crystal & space group & theory & N(E) within ~0.4 eV of E$_{F}$ [states/eV per atom] \\
\hline
SnIn$_{3}$Ag$_{12}$ & P4/mmm & DFT (LDA) & 0.299 \\